DFT results

compound & case & functional & remark & result \\
\hline
adsorbate-free rutile-type GeO$_2$(110) & ordered monolayer of the amine C12H27N (R-NH2 → RNH2*, R = dodecyl), 4.2 molecules per nm², 3 per cell & optB88-vdW on rev-vdW-DF2 geometries & not checked against measurements; sensitive to the slab's thickness; not every molecule is bonded to the surface & reaction energy per molecule relative to the uncoated surface and gas-phase molecules (negative = favorable) -2.77 eV \\
the aqueous equilibrium [Ce(C2H7O7P2)(H2O)7]³⁺ ⇌ [Ce(C2H6O7P2)(H2O)7]²⁺ + H⁺ & ligand, in any protonation state: 1-hydroxyethane-1,1-diphosphonate & ωB97M-V/SMD//B3LYP-D4 with 12 explicit outer waters & this method missed its lab check; the method's mean absolute error on like measurements is 1.6 log units & dissociation constant (pKa, 25 °C) -4.6; standard reaction Gibbs energy at 25 °C -26.4 kJ mol⁻¹ \\
amorphous InGaZnO4 (cooled at 3 K/ps) & O atom (neighbours Ga at 1.85 Å (which has 4 O), Zn at 1.90 Å (4 O), Zn at 2.07 Å (5 O)), defect-free, quenched sample 5, 1 eV broadening, energy scale calibrated to ZnO's measured peak & LAK with a full core hole on r2SCAN geometries & not checked against measurements; a learned potential made the glass & σ$_{peak}$ (O K-edge absorption, 1st of 3 peaks) 1.38 Mb; σ$_{abs}$ at O K-edge peak 2 of 3 0.53 Mb; O K-edge XAS peak height (absolute cross section, 3rd of 3 peaks) 0.45 Mb \\
amorphous Ga-Zn oxide (Ga:Zn = 2:1) & O atom (neighbours Ga at 1.80 Å (which has 4 O), Zn at 2.03 Å (4 O), Zn at 2.06 Å (5 O), Zn at 2.14 Å (4 O)), defect-free, quenched sample 2, 1 eV broadening, energy scale calibrated to ZnO's measured peak & r2SCAN with half a core hole & such values missed their lab check; a learned potential made the glass & X-ray absorption onset E$_{onset}$ at the O K edge (0.25 Mb criterion) 532.18 eV; E$_{centroid}$ (O K-edge XAS, 528–548 eV) 538.91 eV; photon energy of the 1st of 2 absorption maxima at the oxygen K edge 535.9 eV; O K-edge XAS peak position (peak 2 of 2) 538.0 eV \\
substitutional C on the O site near the amorphous Al$_2$O$_3$/bixbyite In$_2$O$_3$(001) interface & 2.5 Å into the bixbyite In2O3 from interface 1 & r²SCAN & one site in one model; shallow levels aren't counted; the defect moves or rebonds away from this site; includes a wider rearrangement of the stack & charge state of lowest formation energy with E$_F$ at the VBM of In$_2$O$_3$ in the bixbyite structure 6 e; thermodynamically stable charge state q at E$_F$ = E$_c$ of bixbyite In$_2$O$_3$ 2 e \\
a shorted capacitor of wurtzite Al0.67Sc0.33N (0001) between Pt(111) electrodes & 8 cation planes thick, ordered alloy with zigzag chains of the rarer cation, fcc Pt strained to fit the film, single domain, with 1/3 O added for each outermost cation at its top interface, polarized toward the top interface, planes counted from the interface that the polarization points away from & r2SCAN+rVV10 & not checked against measurements; an interface reacted & out-of-plane polar offset Δz(cation–anion) at cation plane 7 0.46 angstrom; out-of-plane polar offset Δz(cation–anion) at cation plane 8 -0.11 angstrom \\
decomposition of surface-bound cyclo[CH(SiI$_2$)CHCHCHCH] to surface cyclopentadienyl and surface SiI$_2$ on Ti$_5$Si$_3$(0001) terminated by both Si and Ti & - & rev-vdW-DF2 & this method missed its lab check; the surface itself rearranges; the program warned about an electronic state & activation energy from the adsorbed reactant 0.89 eV \\
a-InZnO (In:Zn = 1:2) & O atom (neighbours Zn at 1.92 Å (which has 3 O), Zn at 1.96 Å (4 O), Zn at 2.03 Å (4 O), Zn at 2.06 Å (5 O); 2.75 Å from the defect) at an O vacancy (charge +2; the missing O was bonded to 1 In and 3 Zn; nearest metals In at 2.3 Å, Zn at 2.4 Å, Zn at 2.5 Å, Zn at 2.7 Å and Zn at 3.3 Å), 1 eV broadening, energy scale calibrated to ZnO's measured peak & r2SCAN with half a core hole & such values missed their lab check; a learned potential made the glass & X-ray absorption onset E$_{onset}$ at the O K edge (0.25 Mb criterion) 531.89 eV; E$_{centroid}$ (O K-edge XAS, 528–548 eV) 538.75 eV; photon energy of the 1st of 3 absorption maxima at the oxygen K edge 534.0 eV; O K-edge XAS peak position (peak 2 of 3) 536.9 eV; energy position of peak 3 of 3 in the O K-edge absorption spectrum 540.3 eV \\